First-principles data

compound	symmetry	method	remark	ΔE_mix vs. R3m Bi3SbSe2Te4 and R3m As3SbSe2Te4 [meV atom⁻¹]
As1 Bi5 Sb2 Se4 Te8	Pm, monoclinic	rev-vdW-DF2	doubtful: the cells may differ in a second way, such as a distortion that only some of them made, so their differences needn't come from the stated change	8.971